At the PBEsol level, MgHgSe2 in R-3m shows a ΔH_f of -0.63 eV per atom. At the HSE06 level, orthorhombic CaMgS2 in Cmcm shows a lattice parameter a of 4.073 Å, a unit-cell parameter b of 15.85 Å, a unit-cell parameter c of 5.523 Å, a mass per unit volume of 2.394 g/cm³ and a mean distance to the closest neighbouring atom of 2.522 Å. According to GLLB-SC, rhombohedral SrMgTe2 in R-3m has a conduction-band effective mass of 0.39 m_0. According to r2SCAN, ZnInGaSe2STe in P1 has a volume of 26.9 A^3/atom. At the HISS level, monoclinic dicopper tin trisulfide (Cu2SnS3) in Cc shows a calculated minimum direct band gap of 1.405 eV. At the HSE06 level, ScInN2 in P3m1 (-4.5% uniaxial strain along [1-100]) shows a calculated VBM–CBM gap of 2.28 eV. At the r2SCAN+D3(BJ) level, SrCaW2O8 in I-4 shows a low-frequency dielectric constant of 9.7. At the GW (G0W0 from r2SCAN) level, trigonal CaAl2SiGeO8 in P3 shows a calculated VBM–CBM gap of 7.44 eV. At the rMS-RPBEl level, ScNbCo4 in F-43m (+2% biaxial strain in the (110) plane, other dimensions held) shows a calculated VBM–CBM gap of 0.00 eV. According to PBEsol, Gd2N in R-3m (remark: without LO-TO splitting) has a highest phonon wavenumber at q = 0 (without LO–TO splitting) of 383 cm^-1. At the HSE06 level, tetragonal Ti5Ru3 in P4/mmm shows a minimum optical phonon frequency ω_min at the Γ point (imaginary modes negative) of 89.48 cm^-1. According to SCAN, C40 chromium disilicide in P6222 (-1.5% equibiaxial strain in (0001), other strain components zero) has an energy difference ΔE with respect to the unstrained lattice of 8.613 meV/atom and an average in-plane normal stress (+ tensile, − compressive) of -8.435 GPa.